* SiF3 adsorbed on the Ru/Si-terminated (110) facet of RuSi with CsCl-type structure at an Cl precoverage of 3.1 per nm², surface cell area 0.97 nm²: rev-vdW-DF2 net Bader charge on the adsorbate -0.08 e, work function change on adsorption 0.55 eV, highest harmonic wavenumber of the adsorbate 854 cm-1
* HCHO adsorbed on Ru(0001) with a precoverage of 5.9 CH3 nm⁻², surface cell area 1.02 nm²: rev-vdW-DF2 net Bader charge on the adsorbate -0.66 e, work function change on adsorption 0.38 eV, highest harmonic wavenumber of the adsorbate 2960 cm-1
* CHF3 on chlorine-terminated monoclinic HfO2(-111) with terminal and bridging Cl densities of 2.3 and 6.9 per nm², undissociated, 0.76 molecules/nm²: r2SCAN+rVV10 net Bader charge on the adsorbate -0.02 e, vacuum level shift on adsorption -0.02 eV
* aniline adsorbed on a free monolayer of MoSe2, undissociated, 0.66 molecules/nm²: r2SCAN+rVV10 net Bader charge on the adsorbate 0.03 e, vacuum level shift on adsorption 0.04 eV
* SiHCl2 adsorbed on (111)-oriented, Ni/Si-terminated NiSi after prior adsorption of 1.7 CH2CHCH2 per nm², surface cell area 1.16 nm²: rev-vdW-DF2 net Bader charge on the adsorbate -0.27 e, work function change on adsorption 0.41 eV, highest harmonic wavenumber of the adsorbate 2146 cm-1
* CH2N(ads) on Mo3Si(110) with Si termination and a precoverage of 17.7 Si/nm², surface cell area 1.35 nm²: rev-vdW-DF2 (remark: the surface itself rearranges; the layer rearranges into a higher form than its reference, and a lower one may exist; the search may have missed a lower arrangement of the layer) net Bader charge on the adsorbate -2.07 e, work function change on adsorption -0.20 eV, highest harmonic wavenumber of the adsorbate 2954 cm-1
* adsorbed RhF3 on RhAl(110) (mixed Al/Rh termination, C precoverage 7.9 nm⁻²), surface cell area 1.01 nm²: rev-vdW-DF2 (remark: the surface itself rearranges; a bond is so stretched that an adsorbate may be little more than its pieces; the layer rearranges into a lower form than its reference; an adsorbed state may be short-lived; may include a further rebuilding of the surface; the layer is metastable) net Bader charge on the adsorbate -2.18 e, work function change on adsorption 0.59 eV, highest harmonic wavenumber of the adsorbate 541 cm-1
* CH3* on hfac-precovered Ir(111) (1.9 hfac/nm²), 1.61 nm² cell, hfac: hexafluoroacetylacetonate: rev-vdW-DF2 net Bader charge on the adsorbate -0.05 e, work function change on adsorption -0.12 eV, highest harmonic wavenumber of the adsorbate 3047 cm-1
* Zn(ads) on Mo(110) predosed with Zn to 14.3 atoms per nm², surface cell area 1.75 nm²: rev-vdW-DF2 net Bader charge on the adsorbate 0.01 e, work function change on adsorption -0.11 eV, highest harmonic wavenumber of the adsorbate 106 cm-1
* trisilylamine adsorbed on Si(111), with one Cl on each top Si atom, coverage 0.87 per nm², intact: r2SCAN+rVV10 net Bader charge on the adsorbate 0.02 e, vacuum level shift on adsorption 0.04 eV
* PH3 on H-terminated GaN(0001) with 0.75 ML H relative to the top-layer Ga atoms, undissociated, 0.95 molecules/nm²: r2SCAN+rVV10 (remark: the slab has an unscreened polarization field) net Bader charge on the adsorbate 0.21 e, vacuum level shift on adsorption -0.95 eV
* Rh(cyclo[C(CHCH3)CHCHCHCH])(cod) adsorbed on Rh(100), cod: 1,5-cyclooctadiene: rev-vdW-DF2 (remark: an adsorbate's ring lies on the surface, and has nearly left its metal; some starts fell apart, so it may be short-lived) net Bader charge on the adsorbate -0.20 e, work function change on adsorption (one adsorbate per 1.82 nm²) -1.09 eV, highest harmonic wavenumber of the adsorbate 3095 cm-1
* O3/fluorinated hexagonal La2O3(0001), 15.0 nm⁻² F, undissociated, 0.83 molecules/nm²: r2SCAN+rVV10 (remark: one of several forms of this termination; the surface is metastable, as it has a lower form; a bond of the surface opens) net Bader charge on the adsorbate -0.76 e, vacuum level shift on adsorption 0.18 eV, magnitude of the adsorbate's Hirshfeld spin moment 0.96 μB
* SiHCl3 adsorbed on bare rutile SnO2(110), coverage 0.78 per nm², intact: r2SCAN+rVV10 (remark: at best metastable, as a reacted form is lower in r2SCAN+rVV10) net Bader charge on the adsorbate 0.12 e, vacuum level shift on adsorption -0.74 eV
* adsorbed CH3C(CH)OH on the Al/Cu-terminated (001) facet of the η2 phase of CuAl (lattice parameters a > c > b): rev-vdW-DF2 (remark: some starts fell apart, so it may be short-lived) net Bader charge on the adsorbate -0.92 e, work function change on adsorption (one adsorbate per 1.23 nm²) -0.27 eV, highest harmonic wavenumber of the adsorbate 3125 cm-1
* Sc/Si-terminated ScSi(010) (axes c < a < b) with adsorbed cyclo[C(CH3)(Si)CHCHCHCH]: rev-vdW-DF2 (remark: some starts fell apart, so it may be short-lived) net Bader charge on the adsorbate -0.97 e, work function change on adsorption (one adsorbate per 1.16 nm²) 0.14 eV, highest harmonic wavenumber of the adsorbate 3112 cm-1